DFT results

Within DFT-LDA, cubic Ag6SbAsO8 [P23] (remark: doubtful: it includes the strain energy of another functional's geometry) is found to have an energy of mixing from Ag3AsO4 and Ag3SbO4 in the P-43n structure of 4.695 meV/atom.